First-principles data

According to PBE, Cs3HBr2(11-20) surface (P-6m2, hexagonal) (film thickness 9.8 Å) has a distance between the top and bottom atomic planes of the slab of 7.532 Å and a min. internuclear distance of 3.032 Å.
According to r2SCAN, orthorhombic BaH2(100) surface (film thickness 9.9 Å) has a distance between the top and bottom atomic planes of the slab of 9.039 Å and a min. internuclear distance of 2.541 Å.